Calculations on LaPtGaN [P4/nmm] (-1.2% uniaxial strain along [100]) with WC yield a near-Fermi-level density of states (DOS, window half-width ≈ 0.2 eV) of 0.329 states/eV per atom.

With r²SCAN, we obtain for Mo2CoNi2Si4 [P3m1, No. 156] a near-Fermi-level density of states (DOS, window half-width ≈ 0.2 eV) of 0.433 states/eV per atom.

Calculations on MnPd [P4/mmm, No. 123] (at 6 GPa) with r²SCAN (remark: not the ground state; doubtful: it relaxed to a cell whose proportions differ from the given one's by over 8%) yield a near-Fermi-level density of states (DOS, window half-width ≈ 0.2 eV) of 0.355 states/eV per atom, a mean carrier speed at the Fermi energy of 7.331 10⁵ m/s, a spin polarization near the Fermi level of -21.08 % and a maximum local spin moment of 4.114 μB. Experimentally, MnPd (CuAuI type, P4/mmm) at ambient pressure has an ordered moment of 4.4 μB (for Mn, 298 K, neutron diffraction).

With r2SCAN+D3(BJ), we obtain for Sb4SSe5 [C2/m, No. 12] a near-Fermi-level density of states (DOS, window half-width ≈ 0.2 eV) of 0.091 states/eV per atom.

With HSE06, we obtain for IrNiCu2 [C2/m, No. 12] (-1% biaxial strain in the (100) plane) a near-Fermi-level density of states (DOS, window half-width ≈ 0.2 eV) of 0.337 states/eV per atom, a mean carrier speed at the Fermi energy of 6.240 10⁵ m/s, an energy relative to the unstrained structure of 3.838 meV per atom and a mean biaxial stress (tension positive) of -5.077 GPa.

Calculations on a freestanding sheet of TaPtSe2Te2 with LDA (VWN) yield a near-Fermi-level density of states (DOS, window half-width ≈ 0.2 eV) of 0.556 states/eV per atom.

Calculations on HfNi2Al5 [I4/mmm, No. 139] (-4.5% biaxial strain in the (001) plane) with HSE06 yield a near-Fermi-level density of states (DOS, window half-width ≈ 0.2 eV) of 0.195 states/eV per atom.

Calculations on RhCo7 [P-6m2, No. 187] with HISS yield a near-Fermi-level density of states (DOS, window half-width ≈ 0.2 eV) of 0.222 states/eV per atom, a spin polarization near the Fermi level of -22.77 % and a maximum local spin moment of 2.195 μB.